crystal & space group & method & result \\
\hline
Cs$_{2}$Sb$_{2}$Se$_{5}$ & P$\bar{1}$ & r²SCAN+rVV10 & Sb quadrupolar coupling constant C$_{Q}$ (absolute value) 258 MHz; highest nuclear quadrupole resonance frequency of antimony 74.7 MHz \\
YbAl$_{2}$S$_{4}$ & Cccm & r2SCAN meta-GGA & bulk elastic modulus 46 GPa \\
NaAgIn2S4 & I-4 & r²SCAN+rVV10 & E_above_hull 45 meV/atom; cohesive energy of the solid 3.53 eV per atom; theoretical density 4.02 g/cc \\
FeVTe$_{2}$ & P2$_{1}$/c & r²SCAN+rVV10 & E_above_hull 49 meV/atom; cohesive energy of the solid 4.08 eV per atom; theoretical density 6.32 g/cc; formation energy E$_{f}$ calculated with spin–orbit coupling (SOC) -0.354 eV per atom \\
ZnCr$_{2}$(PO$_{4}$)$_{2}$ & C2/c & r²SCAN+U & hole effective mass along the b axis 6.6 mₑ \\
C$_{16}$H$_{12}$N$_{2}$O$_{5}$Pb & C2/c & r²SCAN+rVV10 shifted to the HSE06 gap & direct-transition absorption onset at α = 1 × 10⁴ cm⁻¹ 3.64 eV; calculated onset–gap separation (E$_{onset}$ − E$_{gap}$) 0.44 eV; direct-transition absorption onset at α = 10 × 10⁴ cm⁻¹ 4.18 eV; linear absorption coefficient (direct transitions, 589 nm) 0.00 per μm; ideal solar cell efficiency η (thickness L = 0.5 μm, direct absorption) 0.8 % \\
Zr$_{4}$ON & C2/c & r2SCAN meta-GGA & C11 258 GPa; C12 69.9 GPa; C13 115 GPa; C22 235 GPa; C23 147 GPa; C33 252 GPa \\
Pd$_{6}$AuIn$_{2}$ & C2/m & r2SCAN meta-GGA & minimum palladium–indium bond distance d$_{min}$ 2.69 Å; minimum palladium–gold bond distance d$_{min}$ 2.76 Å \\
CaNiP2O7 & P21/c, No. 14 & r²SCAN+U & largest sphere-integrated spin magnetic moment 1.75 μ_B; mean spin splitting ⟨ΔE$_{s}$⟩ of the filled bands (topmost 1 eV) 0.014 eV; mean spin splitting ⟨ΔE$_{s}$⟩ of the empty bands (lowest 1 eV) 0.002 eV \\
Na$_{3}$AmCl$_{6}$ & R3 & r²SCAN+rVV10 & hole effective density of states (Nv) at 300 K 1.4e+21 cm^-3; separation of the two highest valence bands in the VBM spin channel 0.00 eV; splitting between the highest spin-up and highest spin-down valence states 1.64 eV \\
Y$_{3}$Sc$_{3}$Ni & C2/m & r2SCAN meta-GGA & partial DOS of Y 4d states at E$_{F}$ per eV and Y atom 0.92; partial DOS of Sc 3d states at E$_{F}$ per eV and Sc atom 0.97; partial DOS of Ni 3d states at E$_{F}$ per eV and Ni atom 0.44 \\
Nb$_{2}$CoPt$_{9}$ & P4/mmm & r2SCAN meta-GGA & ⟨q$_{Bader}$⟩(Nb) 1.73 e; ⟨q$_{Bader}$⟩(Co) 0.70 e; ⟨q$_{Bader}$⟩(Pt) -0.46 e \\
Mg$_{2}$Pd$_{3}$Au$_{4}$ & C2/m & r2SCAN meta-GGA & V/N 16.4 Å³/atom \\
Na$_{4}$P$_{2}$O$_{7}$ & P2$_{1}$2$_{1}$2$_{1}$ & r2SCAN meta-GGA & ⟨q$_{Bader}$⟩(Na) 0.89 e; ⟨q$_{Bader}$⟩(P) 3.85 e; ⟨q$_{Bader}$⟩(O) -1.61 e \\
Cs$_{2}$OsP$_{2}$ & Ibam & r²SCAN+rVV10 & unscreened plasma frequency 2.18 eV; rms band velocity at the Fermi level 3.21 ×10⁵ m/s; product of resistivity and mean free path 34.4 ×10⁻¹⁶ Ω m²; lowest Drude plasma frequency 0.67 eV; maximum plasma frequency 3.66 eV; resistivity × MFP along the best axis 12.4 ×10⁻¹⁶ Ω m² \\
C$_{6}$H$_{16}$Cl$_{2}$P$_{2}$Sn & P$\bar{1}$ & r²SCAN+rVV10 & modulus of rigidity 6.1 GPa; modulus of elasticity 15.7 GPa; Poisson ratio (ν) 0.30; theoretical density 1.93 g/cc; modulus of hydrostatic compression 12.4 GPa; A^U 2.0 \\